DFT results

transition-state theory on HSE06-D3(BJ)//r2SCAN+rVV10 run on SiOCH, modeled as methylated amorphous SiO2 with 2.8 Si-CH3 and 1.4 OH per nm², reaction O-H* + IiPr → O* and (IiPr·H)* (IiPr = 1,3-diisopropylimidazol-2-ylidene), surface cell area 1.45 nm², p = 10 Pa (remark: r2SCAN+rVV10 missed its lab check on sticking probabilities; no saddle was found; one patch of a glass that a learned potential made; the product can fall back, so it assumes a further step that takes 1 s; the slab may have a lower form) finished: log10(r_net / s⁻¹) per site at 150 °C, competing reactions neglected = 3.1, log10(r_net / s⁻¹) per site at 250 °C, competing reactions neglected = -0.3, log10(r_net / s⁻¹) per site at 350 °C, competing reactions neglected = -2.7, log10(r_net / s⁻¹) per site at 450 °C, competing reactions neglected = -4.4
CCSD(T)//PBE0-D3(BJ) run on gas-phase reaction SiH2(NHtBu)2 → SiH(NHtBu) + tBuNH2 (remark: not checked against measurements) finished: HTS − H_reactants at 298 K, single step = 292.4 kJ mol⁻¹
RPBE-D3//r2SCAN+rVV10 run on MeSH adsorbed on amorphous HfO2 with 6.7 OH per nm², coverage 0.84 per nm², intact (remark: not checked against measurements; one small patch, and a learned potential made the glass) finished: adsorption energy, defined as E(adsorbate/surface) − E(surface) − E(free adsorbate) = -0.79 eV
r2SCAN+rVV10 run on hydroxylated bixbyite In2O3(111), with 3.4 bridging OH per nm², band of the antisymmetric Hf-Cl stretch of Cl bonded to Hf (mixed with the skeletal bend at In bonded to six O; the higher in wavenumber of 2 such; one mode per cell) at the reacting site after the step O-H* + HfCl4 → O-HfCl3* + HCl, 1.8 nm² cell (remark: the product may have lower forms) finished: mean bond length ⟨r⟩ of the stretching bonds = 2.353 Å, Cartesian interatomic force constant along the bond = 12.9 eV/Å²
RPBE run on S substituting for Si at the coincidence interface of tetragonal MoSi2(110) with Ti(0001), solute coverage 1 atom per 0.71 nm², 4:9 coincidence cell, 0.1° rotation, Ti strained 2.8% and 2.5% (remark: not checked against measurements; an idealized interface, with no sites tried inside the Ti; a lower structure may exist; a lower, rearranged form isn't counted) finished: minimum segregation energy over all sites, relative to a substitutional site in bulk MoSi2 (negative if bound) = -1.61 eV
RPBE ΔSCF on r2SCAN+rVV10 geometries run on pristine NiSi(010) in the Pnma setting with b as the smallest lattice parameter, surface Si atom (bonded to 4 Ni and Si, and to N of the adsorbate; level with the adsorbate-free surface's top heavy atom) beside intact adsorbed SiH2(NMe2)2, areal coverage of 0.89 per square nanometer (remark: its lab check passed, but had no case like this; the thin slab distorts; the surface is metastable, as it has a lower form) finished: binding energy of the Si 2p3/2 photoemission line (zero at the Fermi level, calibrated using one measured line) = 100.20 eV, XPS chemical shift of Si 2p3/2 from the substrate component = 0.52 eV
a collision-limit estimate on ωB97M-V//PBE0-D3(BJ) run on gas-phase reaction BeH2 → BeH + H (remark: not checked against measurements) finished: log10 of an upper bound on the high-pressure rate constant in s⁻¹ at 200 °C = -28.0, log10 of an upper bound on the high-pressure rate constant in s⁻¹ at 300 °C = -20.2, log10 of an upper bound on the high-pressure rate constant in s⁻¹ at 400 °C = -14.7
r2SCAN+rVV10 run on phosphorus-doped oxide (PSG) with 1 P per 8 Si (Si32P4O74 cell), one NO molecule, at one cell's bottleneck, in a ring of 12 Si, 1 P and 13 O atoms, centred 2.22 Å from the nearest atom of the undisturbed glass, closest contact O to O 2.51 Å, at the transition state (remark: the glass is a bond-switching model; the search can miss sites where the gas takes an electron or reacts) finished: molecular Bader charge = -0.02 e, molecular spin population as a fraction of that of the isolated molecule = 0.97, intramolecular bond distance = 1.164 Å, maximum atomic displacement of the glass = 0.42 Å, host strain energy = 0.29 eV